Calculations on Mg on Ga's site next to interstitial Li in zinc-blende GaAs (F-43m) (charge 0, atom: As with 3 Ga at 2.45 to 2.46 Å, 1 Li at 2.48 Å and 1 Mg at 2.60 Å, 2.5 Å from the defect) with HSE06 ΔSCF on r2SCAN geometries (remark: such values missed their lab check; one k-point can split like atoms by about 0.3 eV) yield an As 3d core-level shift relative to the perfect crystal of -0.26 eV.